First-principles data

A Ga atom (with a share of the trapped electrons; neighbours O at 1.91, 1.92 and 1.94 Å; nearest metal Ga at 2.67 Å; 1.65 Å from the defect) at an O vacancy (charge 0; the missing O was bonded to 2 Ga and 1 Zn; nearest metals Ga at 1.4 Å, Ga at 1.7 Å, Zn at 2.1 Å, Ga at 3.5 Å and Ga at 3.8 Å) in amorphous Ga-Zn-O with Ga:Zn = 2:1 was studied in r2SCAN (remark: a learned potential made the glass), where its increase in s-electron count within the atomic sphere relative to the same atom without the defect equals 0.10.

An In atom (with a share of the trapped electrons; neighbours O at 2.14, 2.23 and 2.45 Å; H at 1.97 Å; nearest metal In at 3.24 Å; 1.52 Å from the defect) at an O vacancy with one H 3.1 Å away (charge -1; as H on metal; the missing O was bonded to 3 In; the metals nearest to the vacant site are In at 1.5 Å, In at 2.1 Å, In at 2.4 Å, Zn at 2.4 Å and In at 3.6 Å) in amorphous In-Zn-O with In:Zn = 2:1 was studied in r2SCAN (remark: a learned potential made the glass; it may ionize in a larger cell; metals trap two of the electrons, and in HSE06 such forms are almost never as stable as charge +1; includes a lasting rearrangement of the glass), where its increase in s-electron count within the atomic sphere relative to the same atom without the defect equals 0.14.

Within r2SCAN, a Ga atom (with a share of the trapped electrons; neighbours O at 1.84, 1.92 and 1.93 Å; nearest metal In at 2.60 Å; 3.58 Å from the defect) at interstitial H (charge -1; as a hydroxyl; nearest metals Ga at 2.4 Å, Ga at 2.5 Å, Ga at 2.6 Å, Ga at 2.6 Å and In at 2.8 Å) in amorphous In-Ga-O with In:Ga = 1:2 (remark: a learned potential made the glass; metals trap two of the electrons, and in HSE06 such forms are almost never as stable as charge +1; includes a lasting rearrangement of the glass) is found to have an increase in s-electron count within the atomic sphere relative to the same atom without the defect of 0.09.

A Ga atom (with a share of the trapped electrons; neighbours O at 1.84, 1.84 and 1.89 Å; nearest metal In at 2.74 Å; 1.67 Å from the defect) at an O vacancy with one H 3.6 Å away (charge -1; as H on metal; the missing O was bonded to 3 In; the metals nearest to the vacant site are Ga at 1.7 Å, In at 1.7 Å, In at 2.3 Å, In at 3.1 Å and In at 3.1 Å) in amorphous 3:1:1 indium-gallium-zinc oxide was studied in r2SCAN (remark: a learned potential made the glass; it may ionize in a larger cell; metals trap two of the electrons, and in HSE06 such forms are almost never as stable as charge +1), where its increase in s-electron count within the atomic sphere relative to the same atom without the defect equals 0.06.